Calculations on AlB2-type CrB₂ (biaxially strained by -1.5% in the (0001) plane) with r²SCAN yield a calculated band gap of 0.0 eV. When unstrained CrB2 (P6/mmm) is measured, the band gap is 0 eV (a metal, no gap).
With HSE06+D3, we obtain for orthorhombic C₂N₂Te (space group Cmce) a calculated band gap of 4.3 eV.
With LDA, we obtain for hexagonal AlPd₃AuNi (space group P6̄m2) a calculated band gap of 0.0 eV.
With mTASK, we obtain for B7As3Sb4 (space group R3) a calculated band gap of 1.3 eV.
With GW (G0W0@r2SCAN), we obtain for monoclinic GaNa₄I₅ (space group C2/m) a calculated band gap of 4.7 eV.
Calculations on monoclinic NbTaPtTe₆ (space group Cm) (biaxially strained by -3% in the (001) plane) with HSE12s yield a calculated band gap of 0.0 eV.
With HSE06, we obtain for monoclinic PAs₃Te₆ (space group P2₁/m) (remark: doubtful) a calculated band gap of 0.3 eV.
Calculations on orthorhombic Pd₂Ni₂Pt₄Zn (space group Imm2) with r2SCAN+rVV10 yield a calculated band gap of 0.0 eV.
Calculations on tetragonal ZnHg₂MgTe₄ (space group P4̄m2) (with the lattice vectors of CdHg₂ZnTe₄) with r2SCAN+rVV10+SOC yield a calculated band gap of 0.5 eV.
With r2SCAN+D3(BJ), we obtain for monoclinic Hf₂S₃Se (space group Pm) a calculated band gap of 1.1 eV.
Calculations on rhombohedral Ga₄HgAs₄S (space group R3m) with HSE06 yield a calculated band gap of 1.1 eV.
With PBE0, we obtain for monoclinic C₃H₅ClN₂O (space group P2₁/c) a calculated band gap of 6.5 eV.
Calculations on RbAg3I6 (space group Cmmm) (at 3 GPa) with PBEsol yield a calculated band gap of 0.0 eV.
Calculations on LaAgSeSO8 (space group P3m1) (+1.2% biaxial strain in the (0001) plane) with HSEsol yield a calculated band gap of 4.7 eV.
Calculations on orthorhombic Pt₃MnO₆ (space group Cmmm) with PBEsol+U (remark: not the ground state) yield a calculated band gap of 0.2 eV.
With rev-vdW-DF2, we obtain for orthorhombic GaCuSe₂ (space group Ibam) a calculated band gap of 0.8 eV. Measurements on GaCuSe2 (chalcopyrite) find a band gap of 1.7 eV (approximate).